At the LAK level, the strontium zirconium niobium oxide Sr2ZrNbO6 in Fm-3m (remark: doubtful: it includes the strain energy of another functional's geometry) shows a ΔH_mix relative to SrNbO3 (Pm-3m) and SrZrO3 (Pm-3m) of 20.50 meV atom⁻¹.

According to PBEsol, a (010)-oriented intermetallic AgCu4Al5 surface in Cm (film thickness 6.1 Å) has a mean nearest-neighbor separation of 2.489 Å, a film thickness measured between the outermost atomic centers of 4.330 Å and a shortest interatomic distance of 2.426 Å.

At the PBEsol level, the Ta_Mo defect in intermetallic MoRu2Al in Fm-3m (1/8 substitution) shows a cell parameter a of 6.064 Å, a ⟨dNN⟩ (dopant site, 8-fold coordination) of 2.633 Å and a relative change in volume per atom of 0.412 %.

According to PBE, the As_Se defect (site 8 of 8) in cadmium mercury zinc selenide Cd5Hg2ZnSe8 in P1 (1/16 substitution) has a calculated E_gap (HOMO-LUMO) of 0.000 eV.